First-principles data

According to r²SCAN, rhombohedral Rb2ZrTe3O12 in R-3m has a calculated direct gap E_g,dir with spin-orbit coupling included of 3.00 eV.
At the r²SCAN level, orthorhombic Ni4PdPt in Pmmm shows a smallest nickel–nickel separation d_min of 2.53 angstrom, a minimum Ni–Pd interatomic distance of 2.56 angstrom and a minimum Ni–Pt interatomic distance of 2.56 angstrom.
At the r²SCAN level, Ti2Cu3Al3 in Pmmm shows a Bader volume averaged over Ti sites of 11.0 Å3, a Bader volume averaged over Cu sites of 16.7 Å3 and a Bader volume averaged over Al sites of 13.6 Å3.
According to r²SCAN, monoclinic ordered Hf0.5Ti2.5C2 in C2/m has a plasma frequency of 2.14 eV, a Fermi-surface rms average of v_F of 2.01 ×10⁵ m/s, a resistivity–mean free path product (ρλ) of 25.9 ×10⁻¹⁶ Ω m², a minimum plasma frequency of 1.64 eV, a largest principal value of ω_p of 2.76 eV and a best-axis ρλ of 17.4 ×10⁻¹⁶ Ω m².